## bare hexagonal La2O3(0001) surface, surface O atom (bonded to 4 La; 0.7 Å below the adsorbate-free surface's top heavy atom) beside reacted SiHMe3 (split into C3H9Si (on O) and H (on La)), adsorbed at a surface density of 0.83 × 10¹⁴ per cm²
r2SCAN+rVV10 results
remark: other products may be lower
smallest bond length d(O–La): 2.29 Å
maximum O–La bond length: 2.77 Å